DFT results

DFT (r2SCAN) gives C_{i} diffusion in ZrB2 [P6/mmm] (C replacing B by kick-out, maximum-energy transition state for long-range migration in all three dimensions, coordination of C: 2 B + 2 Zr) a shortest C-B interatomic distance of 1.58 angstrom, a shortest C-Zr interatomic distance of 1.97 angstrom, a shortest distance from C to any B site of the undistorted host lattice of 1.56 angstrom and a C hop length of 1.99 angstrom.